Simulation summary

The (010) surface of HfZrCN (P21/m) (9.7 Å film) was studied in PBEsol, where its average distance from each atom to its closest neighbor equals 2.194 Å, its film thickness t from the outermost nuclear positions equals 8.074 Å and its minimum nearest-neighbour distance equals 2.121 Å.